[r2SCAN + harmonic transition-state theory] intact Si–N bond close to the Si₃N₄/polar-face Al₀.₂₅Ga₀.₇₅N interface, 1.1 Å into the amorphous Si3N4 from interface 2, the N face, (000-1), of Al0.25Ga0.75N against Si3N4, total charge 0, reaction: Si-N + H2O → Si-OH + H-N (remark: one path at one site in one model; the bonds that change differ from those named; an end point may not be fully relaxed; may include a change elsewhere in the stack; more than one step, with one saddle converged; only H's modes are counted, with one too many at the saddle; no tunnelling; not checked against measurements): kH/kD for the forward reaction at 125 °C = 1.3, kH/kD for the forward reaction at 400 °C = 1.2
[r2SCAN + harmonic transition-state theory] near-interface Ge dangling bond with two Si and one Ge back-bonds at SiO₂ on strain-relaxed Si₀.₅Ge₀.₅(001), 0.5 Å into the Si0.5Ge0.5 from interface 2, total charge 0, reaction: Ge-H + HF → Ge-F + H2 (remark: one path at one site in one model; only H's modes are counted; no tunnelling; not checked against measurements): kH/kD for the forward reaction at 125 °C = 3.2, kH/kD for the forward reaction at 400 °C = 2.1
[r2SCAN + harmonic transition-state theory] a Ge dangling bond (backed by three Ge) near the interface of Al2O3 on Ge(001), 0.6 Å into the Ge from interface 2, the lower (001) face of Ge against Al2O3, total charge +1, reaction: Ge-H → bare Ge + H in a nearby bond (remark: one path at one site in one model; a carrier stays in the bands, so the reacting atoms have another charge; only H's modes are counted; no tunnelling; not checked against measurements): kH/kD for the forward reaction at 125 °C = 2.1, kH/kD for the forward reaction at 400 °C = 1.7, kinetic isotope effect on the reverse rate constant, kH/kD, at 125 °C = 1.6, kinetic isotope effect on the reverse rate constant, kH/kD, at 400 °C = 1.5
[r2SCAN + harmonic transition-state theory] an N vacancy near the interface of SiO2 on the polar faces of Al0.25Ga0.75N, 0.7 Å into the Al0.25Ga0.75N from interface 2, the N face, (000-1), of Al0.25Ga0.75N against SiO2, total charge +1, reaction: among the atoms of the N vacancy + H2, a step that breaks Al-H, Ga-H, Ga-H and Si-H and forms Al-H, Ga-H, Ga-H and Si-H (remark: one path at one site in one model; a more direct path may be much lower; only H's modes are counted; no tunnelling; not checked against measurements): kH/kD for the forward reaction at 125 °C = 1.0, kH/kD for the forward reaction at 400 °C = 1.0, kinetic isotope effect on the reverse rate constant, kH/kD, at 125 °C = 1.0, kinetic isotope effect on the reverse rate constant, kH/kD, at 400 °C = 1.0
[r2SCAN + harmonic transition-state theory] regular O site near the amorphous SiO₂/β-Ga₂O₃(2̄01) interface, 5.7 Å into the amorphous SiO2 from interface 1, total charge +1, reaction: O-H → H on another O, sought towards the channel's middle (remark: one path at one site in one model; only H's modes are counted; no tunnelling; not checked against measurements): kH/kD for the forward reaction at 125 °C = 3.4, kH/kD for the forward reaction at 400 °C = 2.2, kinetic isotope effect on the reverse rate constant, kH/kD, at 125 °C = 3.5, kinetic isotope effect on the reverse rate constant, kH/kD, at 400 °C = 2.3
[r2SCAN + harmonic transition-state theory] V_O near the interface of orthorhombic Hf₀.₅Zr₀.₅O₂ with its (100) face on amorphous Al₂O₃, 1.3 Å into the amorphous Al2O3 from interface 1, total charge +1, reaction: H in the O vacancy → the vacancy + H on a nearby anion (remark: one path at one site in one model; only H's modes are counted; no tunnelling; not checked against measurements): kH/kD for the forward reaction at 125 °C = 1.6, kH/kD for the forward reaction at 400 °C = 1.5
[r2SCAN + harmonic transition-state theory] Ge dangling bond back-bonded to three Ge atoms near the HfO₂/Ge(001) interface, 0.6 Å into the Ge from interface 1, the upper (001) face of Ge against HfO2, total charge 0, reaction: Ge-H → H in one of that atom's back bonds (remark: one path at one site in one model; the bonds that change differ from those named; the reactants have a lower arrangement; only H's modes are counted; no tunnelling; not checked against measurements): kH/kD for the forward reaction at 125 °C = 2.4, kH/kD for the forward reaction at 400 °C = 1.8
[r2SCAN + harmonic transition-state theory] •Si≡O3 defect near the interface of SiO₂ on Si-strained Si₀.₇₅Ge₀.₂₅(110), 4.3 Å into the amorphous SiO2 from interface 2, total charge 0, reaction: Si-H + H′2 → Si-H′ + HH′ (remark: one path at one site in one model; only H's modes are counted; no tunnelling; the same calculation in HSE06 missed its lab check): kH/kD for the forward reaction at 125 °C = 1.7, kH/kD for the forward reaction at 400 °C = 1.9, kinetic isotope effect on the reverse rate constant, kH/kD, at 125 °C = 1.8, kinetic isotope effect on the reverse rate constant, kH/kD, at 400 °C = 1.9
[r2SCAN + harmonic transition-state theory] O-vacancy defect near the Al₂O₃–4H-SiC(0001) interface, 0.5 Å into the amorphous Al2O3 from interface 2, the C face, (000-1), of 4H-SiC against Al2O3, total charge +1, reaction: H in the O vacancy → the vacancy + H on a nearby anion (remark: one path at one site in one model; the reactants have a lower arrangement; only H's modes are counted; no tunnelling; not checked against measurements): kH/kD for the forward reaction at 125 °C = 3.0, kH/kD for the forward reaction at 400 °C = 2.1